compound  case  method  remark  axial ⁹¹Zr hyperfine coupling b (A∥ = a + 2b) [MHz]
m-ZrO₂  platinum substitutional on zirconium, charge +1, spin 1/2, about C1 symmetry, nucleus: Zr with 7 O at 2.04 to 2.34 Å, 2.34 Å from the atom with the most spin  HSE  hardly checked against measurements for such a metal; the isotropic part lacks core polarization  0.32